{"formula": "BaInOSb", "sg": "Pmn21, orthorhombic", "xc": "r2SCAN", "electron effective mass [electron masses]": 0.26}